First-principles data

## ordered PbSnS0.5Te1.5 in P4/mmm
r²SCAN results
formation enthalpy: -0.37 eV/atom

## LaAg2GeSb in P4/nmm
MACE-MPA-0 (machine-learned potential) results
formation enthalpy: -0.48 eV/atom

## Nb2W2CN2 in C2, atomic ordering with C2 symmetry
HSE06 results
remark: doubtful: it includes the strain energy of another functional's geometry
formation enthalpy: -0.48 eV/atom

## Hf3Mo2Se9Te in P3m1
r²SCAN results
remark: doubtful: it includes the strain energy of another functional's geometry
formation enthalpy: -1.03 eV/atom

## TaFeNi2 in P4/mmm
PET-OMat-S (machine-learned potential) results
formation enthalpy: -0.25 eV/atom

## Hf4Fe3Pt in P4/mmm
MACE-MPA-0 (machine-learned potential) results
formation enthalpy: -0.48 eV/atom

## TaAl2 in P6422
OFR2 results
remark: doubtful: it includes the strain energy of another functional's geometry
formation enthalpy: -0.06 eV/atom

## HfVW2N2 in Amm2
HSE06 results
formation enthalpy: -0.51 eV/atom

## ordered AlSb0.6As0.4 in C2
PBEsol results
formation enthalpy: -0.23 eV/atom

## gallium orthoniobate in P1, P1 ordering, 65% unlike pairs
revTPSS results
remark: doubtful: it includes the strain energy of another functional's geometry
formation enthalpy: -2.14 eV/atom

## Au3BrI2 in Imm2
PBEsol results
formation enthalpy: -0.02 eV/atom

## LaGaWO6 in P312
HSE06 results
formation enthalpy: -2.58 eV/atom